PBEsol on HSE06 geometries gives the Mg–vacancy complex (MgHf–VO) in ferroelectric orthorhombic HfO2 (charge +1, spin 1/2, on the O site with 3 Hf at a mean 2.10 Å, about C1 symmetry, nucleus: Hf with 7 O at 2.09 to 2.21 Å, 2.14 Å from the atom with the most spin) (remark: this charge is never the stable one; the electron may be partly the host's own) a net spin on the atom (in its Voronoi cell) of -0.010 electrons.
HSE06 gives the B–Ti complex (BSi–TiHf) in HfSiO4 in I4_1/amd, #141 (charge 0, spin 1/2, about Cs symmetry, nucleus: O with 1 Ti at 2.03 Å, 1 B at 2.27 Å and 1 Hf at 2.31 Å, with the most spin) (remark: a lower, rearranged state exists) a principal ¹⁷O hyperfine value (smallest in size) of 87.3 MHz, a principal ¹⁷O hyperfine value (middle in size) of 92.5 MHz, a principal ¹⁷O hyperfine value (largest in size) of -309 MHz and a core-polarization part of the isotropic ¹⁷O hyperfine coupling of 116 MHz.
harmonic transition-state theory on RPBE//rev-vdW-DF2 predicts that MoOCl(ads) → MoO(ads) + Cl(ads) on Mo3Si(110) (Si termination, Si precoverage 14.8 nm⁻²) (A = 1.35 nm²) (remark: the surface itself rearranges; an adsorbed state may be short-lived; the layer rearranges into a higher form than its reference, and a lower one may exist; the layer has a lower arrangement that the search missed) has a log10 of the backward rate constant in s⁻¹ (300 °C, per site at unit coverages) of 9.6.
LAK ΔSCF on r²SCAN geometries predicts that an O atom (neighbours Zn at 1.93 Å (which has 4 O), Zn at 2.01 Å (3 O), Zn at 2.07 Å (4 O), In at 2.21 Å (6 O); 3.2 Å from the defect) at interstitial H (charge -1; as H on metal; nearest metals Zn at 1.7 Å, Zn at 1.9 Å, Zn at 2.5 Å, Zn at 2.8 Å and Zn at 3.1 Å) in a-InGaZnO (In:Ga:Zn = 2:1:3) (remark: not checked against measurements; a learned potential made the glass; usually not the lowest form at this charge; includes a lasting rearrangement of the glass; without the cell's charged background, about 0.2 eV higher per unit of positive charge) has a core-level O 1s binding-energy shift (relative to its element's mean in the defect-free film) of -0.11 eV.
r²SCAN on HSE06 geometries gives N on O's site next to N on O's site in MgO in Fm-3m (charge +3, spin 1/2, about C2v symmetry, nucleus: N with 1 N at 1.19 Å and 6 Mg at 2.17 to 2.54 Å, part of the defect and with the most spin) a quadrupole coupling eQVzz/h of ¹⁴N of 3.44 MHz and a net spin on the atom (in its Voronoi cell) of 0.449 electrons.
HSE06 gives Zn on Al's site next to Zr on Al's site in α-Al2O3 in R-3c (charge -1, spin 1/2, about C1 symmetry, nucleus: O with 2 Al at 1.78 to 1.88 Å, 1 Zn at 1.95 Å and 1 Zr at 2.14 Å, 2.14 Å from the atom with the most spin) a net p spin on the atom (in its PAW sphere) of 0.008 electrons.
LDA on r²SCAN+rVV10 geometries predicts that the Rh(111)/w-Al0.86Sc0.14N(0001)/Rh(111) capacitor in short circuit (8-cation-layer monodomain film, zigzag-chain ordering of the minority cation, abrupt interfaces, face-centered cubic rhodium strained to match) (remark: the same calculation in r2SCAN+rVV10 missed its lab check; includes any change in the interface's bonding) has a change in the electron barrier on polarization switching (pointing away from the electrode minus toward it) of -0.09 eV.
HSE06 ΔSCF on r²SCAN geometries gives the nearest metal to an H on metal at an O vacancy holding two H (charge +2) in a-InGaZnO (In:Ga:Zn = 1:3:6) (remark: not checked against measurements; a learned potential made the glass; without the cell's charged background, about 0.2 eV higher per unit of positive charge; some sites aren't minima in HSE06; some sites include a lasting rearrangement of the glass) a core-level Ga 2p binding-energy shift (relative to its element's mean in the defect-free film, mean over 6 sites where that is Ga) of 0.43 eV, a core-level Ga 2p binding-energy shift (relative to its element's mean in the defect-free film, lowest of 6 sites where that is Ga) of 0.10 eV and a core-level Ga 2p binding-energy shift (relative to its element's mean in the defect-free film, highest of 6 sites where that is Ga) of 0.73 eV.
ωB97M-V//r²SCAN+rVV10 predicts that the reaction CH3* → CH2* + H* (decomposition of an adsorbed fragment; the group's H moves to a surface Si atom that is bonded to its site) at the two atoms of one dimer (Si-CH3 and bare Si) on otherwise H-covered 3C-SiC(001)-2×1 (1.52 nm² cell) (remark: not checked against measurements) has a reaction energy of 0.56 eV.
ωB97M-V//r²SCAN+rVV10 predicts that the reaction Zr* + F* + SiBr4(g) → ZrBr* + SiFBr3(g) at a top Zr atom (originally bonded to 6 F) on amorphous ZrF4 (1.39 nm² cell) (remark: not checked against measurements; one site of one small amorphous model) has a reaction energy of the ligand's uptake of -0.25 eV.
a mean-field microkinetic model on RPBE//rev-vdW-DF2 (worse than guessing on published processes) gives thermal ALD of CoSi2 on Co/Si-terminated CoSi2(110) from Co2(CO)8, then Si2H6 (doses: 10 Pa for 2 s then 100 Pa for 10 s, with 5 s purges) (remark: this model missed its lab check; growth from the precursor alone may be false; the model has no sink for the precursor's carbon, so any that stays limits growth; no sign that the precursor is stable; the window has gaps; a dose's limit may be the assumed depth at some temperatures) a highest temperature of the ALD window (scanned from 50 to 400 °C) of 400 °C.
HSE06 ΔSCF on r²SCAN geometries gives an O atom (neighbours Ga at 1.90 Å (which has 5 O), Ga at 1.91 Å (5 O), In at 2.15 Å (5 O)) in amorphous In-Ga-O with In:Ga = 1:2 (no defects, quench #5) (remark: not checked against measurements; a learned potential made the glass) a core-level O 1s binding-energy shift (relative to its element's mean in the defect-free film) of -0.68 eV.
HSE06 predicts that interstitial H near the SiO2/Si0.5Ge0.5(001) interface, with Si0.5Ge0.5 strained to match Si (8.6 Å into Si0.5Ge0.5 from interface 1, bonded to 1 Ge + 1 Si at charge +1 and to 1 Si at charge -1) (remark: one site in one model) has a net spin moment (charge state -1) of 0.00 μB, a length of the H atom's shortest bond, to Si (charge state -1) of 1.616 Å and an intrinsic atomic orbital (IAO) charge of the H atom (charge state -1) of -0.21 e.
r²SCAN gives an O atom (bonded to 3 In and 1 Zn; 3.32 Å from the defect) at an O vacancy (charge +2; the missing O was bonded to 2 In and 1 Zn; nearest metals In at 2.4 Å, Zn at 2.6 Å, In at 2.8 Å, In at 3.0 Å and In at 3.1 Å) in amorphous In-Zn-O with In:Zn = 2:1 (remark: not checked against measurements; a learned potential made the glass; without the cell's charged background, about 0.2 eV higher per unit of positive charge; with the core hole its sign may differ) an initial-state O 1s binding-energy shift (relative to its element's mean in the defect-free film) of 0.44 eV and an initial-state O 1s binding-energy shift (relative to the same atom without the defect) of 0.19 eV.
binary-encounter-Bethe (BEB) theory on G0W0 levels//ωB97X-D3(BJ) predicts that gaseous Hf(NHMe)(NMe2)3 (name: tris(dimethylamido)(methylamido)hafnium) (remark: not checked against measurements) has an electron-impact ionization rate coefficient (Maxwellian electrons, kT = 2 eV) of 1.7e-15 m³/s, an electron-impact ionization rate coefficient (Maxwellian electrons, kT = 3 eV) of 1.1e-14 m³/s, an electron-impact ionization rate coefficient (Maxwellian electrons, kT = 5 eV) of 5.9e-14 m³/s and an electron-impact ionization rate coefficient (Maxwellian electrons, kT = 10 eV) of 2.8e-13 m³/s.
HSE06 on r²SCAN+rVV10 geometries gives wurtzite GaN with Li on 4.17% of the cation sites and Nb on 4.17% of the cation sites (stress-free, one quasi-random Ga44Li2Nb2N48 cell, lowest unconstrained path found for polarization reversal in 48 formula units) a calculated band gap (at the transition state) of 2.74 eV.
rev-vdW-DF2 predicts that the reaction Ni(dmap)2* → Ni(CH3N(CH3)CH2C(CH3)O)(dmap)* + H* on Al/Ni-terminated NiAl(110) precovered with 12.2 Al per nm² (1.64 nm² cell, dmap: 1-dimethylamino-2-propoxide) (remark: this method missed its lab check on clean surfaces' barriers; only an estimate, as no saddle converged; further bonds break past the saddle) has an activation barrier from the adsorbed reactant of 1.46 eV and an energy of the transition state relative to the gas-phase reactant of -0.85 eV.
TASK predicts that a near-interface iron interstitial in SiO2/Si(001) model 2 (1.5 Å into the Si from interface 1, bonded to 4 O at charge +2, bonded to 6 Si at charge -2) (remark: one site in one model; includes a wider rearrangement of the stack; the defect moves or rebonds away from this site; a charge may be bound only by the small cell; its depth differs with its charge) has an effective correlation energy U (charge +1) of 0.03 eV.
optB88-vdW//rev-vdW-DF2 predicts that the reaction H2* → 2 H* on Al-terminated Al3Ta(110) precovered with 3.6 N(CH3)2 per nm² (A = 1.4 nm²) (remark: not checked against measurements) has a reaction energy (each species adsorbed separately) of -0.50 eV.
r²SCAN+rVV10 predicts that aniline adsorbed on α-quartz SiO2(0001) with 9.7 F per nm² (adsorbed as the whole molecule, 0.70 per square nanometre) (remark: not checked against measurements) has an adsorption energy (negative if bound) of -0.60 eV.
r²SCAN+rVV10 gives the etch step (*NH)(*O)Si(OH)2 + H2O(g) → (*O)Si(OH)3 + *NH2 (H2O breaking the Si-N back bond; once the site has reacted with 1 H2O) on a-Si2N2O with coverages of 1.7 nm⁻² for NH2, 3.4 nm⁻² for OH and 3.4 nm⁻² for NH (initial d(Si-O) = 1.62, 1.63, 1.66 Å and d(Si-N) = 1.71 Å at the reacting Si, 1.71 Å bond broken, cell area 1.18 nm²) (remark: not checked against measurements; its edge-sharing tetrahedra may be unusually reactive; one patch of a glass that a learned potential made; one site of one small amorphous model; the surface is metastable, as it has a lower form) a reaction energy (from the separated reactants to the product) of 0.81 eV.
HSE06 + one-dimensional multiphonon theory predicts that B on Be's site in wurtzite BeO in P63mc (net spin 1 μB at charge -2 and 0 μB at charge -3, in a metastable form at charge -3) (remark: it has rearranged away from the named sites; one charge is never the lowest (negative U); the repulsion is overstated; depends on where the coupling is taken; such values missed their lab check badly, and real capture can be far faster) has a direct multiphonon capture cross-section at 300 K (electron capture at charge -2) of 2.9e-21 cm², a direct multiphonon capture cross-section at 150 K (electron capture at charge -2) of 4.3e-23 cm², a direct multiphonon capture cross-section at 450 K (electron capture at charge -2) of 2.2e-20 cm², a direct multiphonon capture coefficient at 300 K (electron capture at charge -2) of 4.4e-14 cm³/s and an activation energy of the capture cross-section near 300 K (electron capture at charge -2) of 0.14 eV.
HSE06-D3(BJ)//r²SCAN+rVV10 gives the etch step (*Si)2SiI2 → the surface without it + SiI2(g) (SiI2 leaving; once the site has reacted with 1 HI) on H-terminated Si(100)-(2×1) (one H per dimer atom) (in-plane cell area of 1.18 nm²) (remark: its k-points omit Γ, so the gap may be too wide) a calculated gap of the thin slab with its surface states (before the step) of 2.17 eV, a highest occupied level of the slab (before the step, relative to vacuum) of -5.59 eV, a lowest unoccupied level of the slab (before the step, relative to vacuum) of -3.43 eV, a calculated gap of the thin slab with its surface states (after the step, with any gaseous product gone) of 1.39 eV, a highest occupied level of the slab (after the step, with any gaseous product gone, relative to vacuum) of -5.59 eV and a lowest unoccupied level of the slab (after the step, with any gaseous product gone, relative to vacuum) of -4.20 eV.
HSE06 on r²SCAN geometries predicts that an O atom (bonded to 3 Ga; 3.48 Å from the defect) at an O vacancy (charge +2; the missing O was bonded to 3 Ga; nearest metals Ga at 1.9 Å, Ga at 2.4 Å, Ga at 2.7 Å, Ga at 3.0 Å and Ga at 3.2 Å) in Ga2O3 with an amorphous structure (remark: such values missed their lab check; a learned potential made the glass) has a quadrupole coupling C_Q of ¹⁷O of 5.31 MHz.